Calculated properties

According to hybrid DFT (HSE06), S on N's site next to a vacancy of Al in wurtzite AlN [P63mc] (charge +1, spin 3/2, about Cs symmetry, nucleus: Al with 4 N at 1.88 to 1.89 Å, 1.88 Å from the atom with the most spin, mean of 2 alike, the higher in isotropic coupling's size of 2 such) (remark: the ground state is unsure; the isotropic part lacks core polarization) has a ²⁷Al isotropic hyperfine coupling constant of -9.76 MHz and a ²⁷Al dipolar hyperfine coupling b (A_∥ = a_iso + 2b) of 0.33 MHz.